Simulation summary

N12-SX predicts that V (Im-3m) (started as R-3m) has an electronic density of states near the Fermi level (within about 0.2 eV) of 1.184 states/eV per atom, a mean Fermi velocity ⟨v_F⟩ of 6.092 10⁵ m/s and an E − E_bcc of 0.00 meV atom⁻¹.
DFT-LDA predicts that CuAuSr2 (#160) has an electronic density of states near the Fermi level (within about 0.2 eV) of 0.566 states/eV per atom.
DFT (PBEsol) gives Hf3ON (#160) an electronic density of states near the Fermi level (within about 0.2 eV) of 0.371 states/eV per atom, a G_H of 102.2 GPa, a Young's modulus E in the Hill approximation of 263.6 GPa, an elastic stiffness coefficient c11 of 356.4 GPa, an elastic stiffness coefficient c12 of 133.4 GPa and an elastic stiffness coefficient c13 of 142.4 GPa.
optB88-vdW predicts that In4Ag2Sc (#123) has an electronic density of states near the Fermi level (within about 0.2 eV) of 0.434 states/eV per atom.
revTPSS gives SnSiC (P-3m1) an electronic density of states near the Fermi level (within about 0.2 eV) of 0.138 states/eV per atom.
PBEsol+SOC predicts that Ba2CoAuN (P4/mmm) has an electronic density of states near the Fermi level (within about 0.2 eV) of 0.484 states/eV per atom.
HSE06 hybrid DFT gives PtMn2Ge (#123) an electronic density of states near the Fermi level (within about 0.2 eV) of 0.312 states/eV per atom, a spin polarisation near the Fermi level of -4.92 % and a maximum site-projected spin moment of 4.332 μ_B.
DFT (PBEsol) gives InZn2MgCa (#119) (lattice parameters set to CaMgZn2Al values) an electronic density of states near the Fermi level (within about 0.2 eV) of 0.463 states/eV per atom.
r2SCAN+rVV10 gives Ta4BN (I-4m2) an electronic density of states near the Fermi level (within about 0.2 eV) of 0.623 states/eV per atom.
rVV10 gives CuZnI3Br (P1) an electronic density of states near the Fermi level (within about 0.2 eV) of 1.095 states/eV per atom, a G_H of 3.63 GPa, a Young's modulus E in the Hill approximation of 10.02 GPa and a Poisson's ratio ν_H in the Hill approximation of 0.380.
WC predicts that In3Ru2Sc3 (#189) has an electronic density of states near the Fermi level (within about 0.2 eV) of 0.711 states/eV per atom.
HSE06 hybrid DFT predicts that Au2BaGe2 (#139) has an electronic density of states near the Fermi level (within about 0.2 eV) of 0.308 states/eV per atom.
DFT-LDA gives Ni3PdIn4 (Im-3m) (remark: doubtful) an electronic density of states near the Fermi level (within about 0.2 eV) of 0.387 states/eV per atom.
WC gives C49 ZrSi2 (under uniaxial strain of +3% in the [100] direction) an electronic density of states near the Fermi level (within about 0.2 eV) of 0.284 states/eV per atom.
DFT-LDA gives B19 IrMo (under uniaxial strain of -3% in the [001] direction) an electronic density of states near the Fermi level (within about 0.2 eV) of 0.628 states/eV per atom, a mean Fermi velocity ⟨v_F⟩ of 6.148 10⁵ m/s and a uniaxial stress (+ tensile, − compressive) of -17.45 GPa.
AM05 predicts that Mn3V2 (#139) has an electronic density of states near the Fermi level (within about 0.2 eV) of 1.092 states/eV per atom.
PBEsol+D3(BJ) predicts that SrAlF6 (Fm-3m) (+3.6% biaxial strain in the (001) plane, other dimensions held) has an electronic density of states near the Fermi level (within about 0.2 eV) of 1.727 states/eV per atom, an energy relative to the unstrained structure of 16.48 meV atom⁻¹ and a mean in-plane stress (negative in compression) of 3.900 GPa.
DFT (PBEsol) predicts that GaCuSc2 (#123) has an electronic density of states near the Fermi level (within about 0.2 eV) of 0.882 states/eV per atom, a G_H of 45.99 GPa, a Young's modulus E in the Hill approximation of 118.4 GPa, an elastic stiffness coefficient c11 of 171.6 GPa, an elastic stiffness coefficient c12 of 29.64 GPa and an elastic stiffness coefficient c13 of 76.61 GPa.
r2SCAN meta-GGA gives MoWTaC3 (#146) an electronic density of states near the Fermi level (within about 0.2 eV) of 0.450 states/eV per atom, an intraband plasma frequency ω_p (isotropic average) of 4.551 eV, an unscreened plasma energy in the basal plane of 4.749 eV, a ħω_p,c of 4.127 eV, a (ρλ)_avg over directions of 10.96 10⁻¹⁶ Ω m² and a ρ_0λ within the basal plane of 10.34 10⁻¹⁶ Ω m².
r2SCAN+D3(BJ) predicts that AgPdLaMg (#160) has an electronic density of states near the Fermi level (within about 0.2 eV) of 0.532 states/eV per atom and a mean Fermi velocity ⟨v_F⟩ of 5.427 10⁵ m/s.
DFT (PBEsol) predicts that LuAl2Si2 (P-3m1) (-1.6% biaxial strain in the (0001) plane) has an electronic density of states near the Fermi level (within about 0.2 eV) of 0.311 states/eV per atom, an energy relative to the unstrained structure of 4.804 meV atom⁻¹ and a mean in-plane stress (negative in compression) of -2.632 GPa.
DFT (PBEsol) gives ZnNiMg2 (#225) an electronic density of states near the Fermi level (within about 0.2 eV) of 0.383 states/eV per atom, a mean Fermi velocity ⟨v_F⟩ of 8.525 10⁵ m/s, a G_H of 34.92 GPa, a Young's modulus E in the Hill approximation of 91.05 GPa, an elastic stiffness coefficient c11 of 92.71 GPa and an elastic stiffness coefficient c12 of 69.66 GPa.
vdW-DF-cx predicts that Au3Zr2Mg (#123) has an electronic density of states near the Fermi level (within about 0.2 eV) of 0.694 states/eV per atom.
optB88-vdW gives InAgTi4N2 (#187) an electronic density of states near the Fermi level (within about 0.2 eV) of 0.581 states/eV per atom.